Calculated properties

* gas-phase ion-pair formation e⁻ + ZnMe → Zn⁺ + CH3⁻ + e⁻: B2GP-PLYP-D3(BJ)//ωB97X-D3(BJ) (remark: not checked against measurements) 0 K thermochemical limit for the reaction 9.95 eV
* gas-phase dissociative electron attachment e⁻ + SiMe3(OEt) → SiMe3⁻ + OEt: B2GP-PLYP-D3(BJ)//ωB97X-D3(BJ) (remark: not checked against measurements; a structure keeps a stray imaginary mode) 0 K thermochemical limit for the reaction 4.25 eV
* the gas-phase dissociative ionization e⁻ + CH2FCF3 → CF3CH2 + F⁺ + 2 e⁻, parent molecule: 1,1,1,2-tetrafluoroethane: CCSD(T)//ωB97X-D3(BJ) 0 K thermochemical limit for the reaction 22.01 eV
* the gas-phase dissociative ionization e⁻ + c-C3F6O → C2F3O (SMILES F[C]1OC1(F)F) + CF3⁺ + 2 e⁻, parent molecule: hexafluoropropylene oxide: PBE0-D3(BJ)//ωB97X-D3(BJ) 0 K thermochemical limit for the reaction 13.07 eV
* gas-phase dissociative ionization e⁻ + acnac → CH3NCCHC(O)CH3 + CH3⁺ + 2 e⁻, parent molecule: the neutral radical of the 4-methylamino-3-penten-2-onato ligand: r²SCAN-D4//ωB97X-D3(BJ) (remark: not checked against measurements) 0 K thermochemical limit for the reaction 11.67 eV
* dissociative electron attachment to gas-phase GeF2(OH) yielding F⁻ and GeF(OH): CCSD(T)//ωB97X-D3(BJ) (remark: not checked against measurements) 0 K thermochemical limit for the reaction -0.39 eV
* electron-impact cracking of TaFCl4 gas to TaCl4⁺ + F + 2e⁻: ωB97M-V//ωB97X-D3(BJ) (remark: not checked against measurements) 0 K thermochemical limit for the reaction 12.53 eV
* electron-induced heterolytic cleavage SnFI2 → SnFI⁺ + I⁻ in the gas phase: CCSD(T)//ωB97X-D3(BJ) (remark: not checked against measurements) 0 K thermochemical limit for the reaction 7.00 eV
* the gas-phase ion-pair formation e⁻ + WOS → WS⁺ + O⁻ + e⁻: B2GP-PLYP-D3(BJ)//ωB97X-D3(BJ) (remark: not checked against measurements; a ground state's spin is unsure; spin-contaminated) 0 K thermochemical limit for the reaction 13.36 eV
* the gas-phase dissociative ionization e⁻ + MoO2Cl2(OH2) → MoO2Cl2⁺ + H2O + 2 e⁻: PBE0-D3(BJ)//ωB97X-D3(BJ) (remark: not checked against measurements) 0 K thermochemical limit for the reaction 11.77 eV
* the gas-phase dissociative electron attachment e⁻ + SiH2(NMe2)2 → SiH(NMe2)2⁻ + H: PBE0-D3(BJ)//ωB97X-D3(BJ) (remark: not checked against measurements) 0 K thermochemical limit for the reaction 2.78 eV
* dissociative electron attachment to gas-phase (CF3)2CHOH yielding H⁻ and CF3CH(O)CF3, parent molecule: hexafluoroisopropanol: r²SCAN-D4//ωB97X-D3(BJ) (remark: not checked against measurements) 0 K thermochemical limit for the reaction 3.74 eV
* gas-phase electron-impact dissociative ionization RuI(CO)2 + e⁻ → CO⁺ + RuI(CO) + 2e⁻: ωB97M-V//ωB97X-D3(BJ) (remark: not checked against measurements; a ground state's spin is unsure) 0 K thermochemical limit for the reaction 16.17 eV
* electron-induced heterolytic cleavage C3H6 → CH3CCH2⁺ + H⁻ in the gas phase, parent molecule: propene: PBE0-D3(BJ)//ωB97X-D3(BJ) (remark: not checked against measurements) 0 K thermochemical limit for the reaction 11.32 eV
* gas-phase dissociative ionization e⁻ + SnMe3(OMe) → SnMe2(OMe) + CH3⁺ + 2 e⁻: PBE0-D3(BJ)//ωB97X-D3(BJ) (remark: not checked against measurements) 0 K thermochemical limit for the reaction 12.82 eV
* gas-phase dissociative electron attachment e⁻ + isoprene → CH3CCH2⁻ + C2H3, parent molecule: 2-methyl-1,3-butadiene: PBE0-D3(BJ)//ωB97X-D3(BJ) (remark: not checked against measurements) 0 K thermochemical limit for the reaction 4.23 eV
* the gas-phase dissociative ionization e⁻ + MoHF5 → MoHF4⁺ (rearranged) + F + 2 e⁻: ωB97M-V//ωB97X-D3(BJ) (remark: not checked against measurements; spin-contaminated; lacks the spin-orbit correction) 0 K thermochemical limit for the reaction 12.52 eV
* electron-impact cracking of SiH2(SH) gas to SiH(SH)⁺ + H + 2e⁻: PBE0-D3(BJ)//ωB97X-D3(BJ) (remark: not checked against measurements) 0 K thermochemical limit for the reaction 11.03 eV
* gas-phase dissociative ionization e⁻ + HfCl(NMe2)2 → HfCl(NMe2)⁺ + NMe2 + 2 e⁻: B2GP-PLYP-D3(BJ)//ωB97X-D3(BJ) (remark: not checked against measurements) 0 K thermochemical limit for the reaction 10.42 eV
* gas-phase dissociative ionization e⁻ + Hf(NEt2) → Hf + NEt2⁺ (rearranged) + 2 e⁻: ωB97M-V//ωB97X-D3(BJ) (remark: not checked against measurements; an atom's spin-orbit lowering may be too small) 0 K thermochemical limit for the reaction 8.91 eV
* the gas-phase ion-pair formation e⁻ + MoPhCl5 → MoPhCl4⁺ (rearranged) + Cl⁻ + e⁻: ωB97M-V//ωB97X-D3(BJ) (remark: not checked against measurements; far from the other functionals) 0 K thermochemical limit for the reaction 4.93 eV
* loss of neutral H2O on electron ionization of gas-phase In(OH2) to leave In⁺ and 2 free electrons: B2GP-PLYP-D3(BJ)//ωB97X-D3(BJ) (remark: not checked against measurements) 0 K thermochemical limit for the reaction 5.86 eV
* gas-phase negative ion formation via e⁻ + WCl5(NCO) → WCl4(NCO)⁻ + Cl: ωB97M-V//ωB97X-D3(BJ) (remark: not checked against measurements; far from the other functionals) 0 K thermochemical limit for the reaction -1.59 eV
* the gas-phase dissociative ionization e⁻ + InH3(py) → InH3 + pyridine⁺ + 2 e⁻, py: pyridine: r²SCAN-D4//ωB97X-D3(BJ) (remark: not checked against measurements) 0 K thermochemical limit for the reaction 9.67 eV
* electron-impact cracking of PtOF gas to PtF⁺ + O + 2e⁻: PBE0-D3(BJ)//ωB97X-D3(BJ) (remark: not checked against measurements; a ground state's spin is unsure) 0 K thermochemical limit for the reaction 14.24 eV
* gas-phase dissociative electron attachment e⁻ + Te(OH)(OMe) → Te(OMe)⁻ + OH: ωB97M-V//ωB97X-D3(BJ) (remark: not checked against measurements) 0 K thermochemical limit for the reaction 0.96 eV
* reaction ZrCl4(thf)(g) + e⁻ → ZrCl4⁻(g) + THF(g), thf: tetrahydrofuran: r²SCAN-D4//ωB97X-D3(BJ) (remark: not checked against measurements) 0 K thermochemical limit for the reaction -0.62 eV
* the gas-phase dissociative electron attachment e⁻ + CH3OO → O2 + CH3⁻, parent molecule: methylperoxyl radical: PBE0-D3(BJ)//ωB97X-D3(BJ) (remark: not checked against measurements) 0 K thermochemical limit for the reaction 1.32 eV
* electron-impact cracking of SeO2F gas to SeOF⁺ + O + 2e⁻: B2GP-PLYP-D3(BJ)//ωB97X-D3(BJ) (remark: not checked against measurements) 0 K thermochemical limit for the reaction 12.17 eV
* gas-phase dissociative ionization e⁻ + SiF3(acac) → SiF2(acac)⁺ + F + 2 e⁻, acac: acetylacetonato: PBE0-D3(BJ)//ωB97X-D3(BJ) (remark: not checked against measurements) 0 K thermochemical limit for the reaction 11.16 eV
* the gas-phase dissociative ionization e⁻ + SiHEt → SiEt⁺ + H + 2 e⁻: ωB97M-V//ωB97X-D3(BJ) (remark: not checked against measurements) 0 K thermochemical limit for the reaction 9.83 eV
* gas-phase ion-pair formation e⁻ + SiMe2(OMe)2 → SiMe(OMe)2⁺ + CH3⁻ + e⁻: ωB97M-V//ωB97X-D3(BJ) (remark: not checked against measurements) 0 K thermochemical limit for the reaction 9.91 eV